Calculations on C2SiTh (P21/c) with r²SCAN yield a calculated bandgap of 1.2 eV.
With HSE06, we obtain for Ca6O8Ru (Fm-3m) a calculated bandgap of 2.1 eV.
With HSE06, we obtain for CuF48Pd8Sr7 (P-1) a calculated bandgap of 3.6 eV.
As measured, RbI (rocksalt, Fm-3m) has a band gap of 6.1 eV. Calculations on CsCl-type rubidium iodide (Pm-3m) with HSE06 yield a calculated bandgap of 4.6 eV.